Formula & Space group & Functional & Remark & Alloy formation enthalpy from the Fm$\bar{3}$m parent compounds ScN and ScAs [meV per atom] \\
\hline
Sc2AsN & P4/mmm & RPA@r²SCAN & doubtful: the cell and its end members may not have kept one structure & 599.0 \\
cubic Sc$_4$As$_3$N & Pm$\bar{3}$m, no. 221 & DFT (LDA) & doubtful: it includes the strain energy of another functional's geometry & 364.7 \\